Simulation summary

Ga8Pt6Si(10-11) [R-3], 11.7 Å film
functional: DFT-PBEsol
surface energy σ: 1.38 J/m²